Simulation summary

GFN1-xTB (tight binding) predicts that a substitutional S atom in diamond-cubic Ge (Fd3̄m) (substituted fraction x = 1/54) has a DOS within ~0.4 eV of EF of 0.113 states/eV per atom.
PET-OMat-S (machine-learned potential) predicts that the orthorhombic CoPt₂Cu₄(010) surface (Immm) (film 5.4 angstroms in thickness) has a surface energy per unit area of 1.73 J m⁻².
rev-vdW-DF2 predicts that neutral antisite Sn on the Rh sublattice (10-fold site) in tetragonal Rh₅Sn₇ (I4mm) (36-atom simulation cell) has a DOS within ~0.4 eV of EF of 0.360 states/eV per atom.
PBEsol predicts that a Ge-for-As substitution (site 1 of 2) in tetragonal Ca₈As₅P (I4̄) (substituted fraction x = 1/10) has a DOS within ~0.4 eV of EF of 0.478 states/eV per atom.
r2SCAN gives the orthorhombic V₅Cr(100) surface (Cmmm) (film 6.2 angstroms in thickness) a work function of 4.80 eV.
PET-MAD-S 1.6 (machine-learned potential) gives the orthorhombic Cd₂SeTe(110) surface (Pmn2₁) (film 8.0 angstroms in thickness) a surface energy per unit area of 0.53 J m⁻².
r²SCAN+rVV10 predicts that monoclinic TiNbSi₄ (C2/m) has a DOS within ~0.4 eV of EF of 0.386 states/eV per atom.
r²SCAN+D3(BJ)+SOC predicts that a neutral Cu vacancy (next to 1 Au, 1 Cu and 6 Sn) in monoclinic Au₂Cu₃InSn₆ (Cm) (36-atom simulation cell) has a DOS within ~0.4 eV of EF of 0.348 states/eV per atom.
PBEsol predicts that the (11-20) surface of PdAu2 (R-3m) (5.7 Å film) has a surface energy per unit area of 1.48 J m⁻².
TM predicts that tetragonal FeCo₄Al₃ (P4/mmm) has a DOS within ~0.4 eV of EF of 0.382 states/eV per atom, a spin polarisation of the electronic states near the Fermi level of 15.87 % and a highest spin moment of any atom of 2.812 Bohr magnetons.
PBEsol gives a (110) film of TaNbCrRu (about 11 Å thick, with V for the outermost Cr) an average nearest-neighbor distance of 2.626 Å, a vertical distance between the top and bottom atoms of 8.850 Å and a minimum distance d_min from a substitution site to any atom in the rest of the slab of 2.614 Å.
PBEsol gives Cu substituting for Co (site 3 of 4) in CoFe (P4mm) (1 in 16) an a-axis length of 2.798 Å, a length of lattice vector c of 11.24 Å, a mean distance between the dopant and its 8 nearest neighbours of 2.445 Å and an atomic volume change ΔΩ/Ω0 of 0.235 %.
PET-OMat-S+D3(BJ) (machine-learned potential) gives monoclinic Ba₂Pd₂SeS₃ (Pm) a G_VRH of 20.43 GPa, an aggregate Young's modulus Y (VRH) of 53.15 GPa, a Γ-point frequency of the computational cell's topmost phonon branch of 320.7 1/cm, a mixing enthalpy with respect to Cmcm BaPdS₂ and Cmcm BaPdSe₂ of 5.725 meV atom⁻¹, a νH of 0.301 and a longitudinal wave velocity of the polycrystalline aggregate of 3.669 km s⁻¹.
r2SCAN gives the tetragonal FeCo₄Ni₄(001) surface (I4/mmm) (film 5.2 angstroms in thickness) a magnetization M of 1.53 Bohr magnetons per atom.
r2SCAN predicts that cubic MoGe (P2₁3) has a volumetric mass density of 9.104 g/cm^3, an average nearest-neighbor distance of 2.489 Å, an a-axis length of 4.973 Å and an average nearest-neighbor distance around Mo (CN = 13) of 2.845 Å.
MACE-MPA-0 (machine-learned potential) gives the cubic Cs₂TcBr₆(110) surface (Fm3̄m) (film 14.8 angstroms in thickness) a surface energy per unit area of 0.07 J m⁻².
HSE06 gives the (010) surface of Ga2SeTe2 (Cc) (7.0 Å film) an average nearest-neighbor distance of 2.448 Å, a film thickness t from the outermost nuclear positions of 5.732 Å and a shortest interatomic distance d_min of 2.291 Å.
MACE-MPA-0 (machine-learned potential) predicts that Rb2LaOsO6 (Fm-3m) has a softest optical mode frequency at q = 0 (negative if unstable) of 87.89 1/cm.
SevenNet-0 (machine-learned potential) predicts that tetragonal Ba₄In₂O (I4₁/amd) (remark: doubtful: it relaxed to a cell whose proportions differ from the given one's by over 8%) has a bulk modulus B0 of 33 GPa.
mTASK gives a sheet of ZrSn2S2Se4 (C2/m) (2 layers) an E_vac − E_VBM of 6.29 eV.
TPSSh gives monoclinic InGa₃Te₁₀ (Cm) (remark: doubtful: it includes the strain energy of another functional's geometry) a mixing enthalpy with respect to Cmc21 Ga₂Te₅ and Cmc21 In₂Te₅ of 4.412 meV atom⁻¹.
r²SCAN+D3(BJ) predicts that a 2D sheet of rhombohedral ZrSHCl (R3m) (1 monolayer) has a me* of 2.47 m₀.
rVV10 gives a Bi-for-Te substitution (next to 1 Mo and 2 Nb) in triclinic NbMo₃Se₆Te₂ (P1) (substituted fraction x = 1/4) (remark: doubtful: it relaxed to a cell whose proportions differ from the given one's by over 8%) a substitution energy of 0.81 eV.
HSE12s+SOC predicts that the tetragonal Ba₂MgF₆(100) surface (I4/mmm) (film 6.0 angstroms in thickness) (remark: doubtful: it includes the strain energy of another functional's geometry) has a surface energy per unit area of 0.57 J m⁻².
N12 gives orthorhombic TiVNi₂Si₂Ge₂ (Fmmm) a DOS within ~0.4 eV of EF of 0.633 states/eV per atom.
r2SCAN predicts that an In-for-vanadium substitution in B2 VRu (Pm3̄m) (substituted fraction x = 1/16) has an a-axis length of 3.001 Å, a mean distance between the dopant and its 8 nearest neighbours of 2.697 Å and an atomic volume change ΔΩ/Ω0 of 1.527 %.
PBEsol predicts that a neutral Ga-on-Se antisite (next to 3 Mn) in Mn3GaVSe8 (R3m) (26-atom cell, from the pure elements) (remark: doubtful) has a defect formation enthalpy ΔHf of 1.75 eV.
r2SCAN gives a Co-for-Cu substitution in infinite-layer CaCuO₂ (substituted fraction x = 1/8) (remark: doubtful) a DOS within ~0.4 eV of EF of 0.093 states/eV per atom, a spin polarisation of the electronic states near the Fermi level of 1.96 % and a total magnetization of the cell of 1.897 Bohr magnetons.
HISS gives Si4CSnGe2 (Cm) a calculated band gap of 0.00 eV.
AM05 gives a Sn-for-Ta substitution in M'-YTaO₄ (P2/c) (substituted fraction x = 1/4) a total magnetization of the cell of 1 Bohr magnetons and a highest spin moment of any atom of 0.213 Bohr magnetons.
MACE-MPA-0 (machine-learned potential) predicts that orthorhombic In₂AlNP₂ (Imm2) has a bulk modulus B0 of 87 GPa.
HSE06 predicts that the rhombohedral Ta₂VC₂(112̄0) surface (R3̄m) (film 4.6 angstroms in thickness) (remark: doubtful: it includes the strain energy of another functional's geometry) has a surface energy per unit area of 3.61 J m⁻².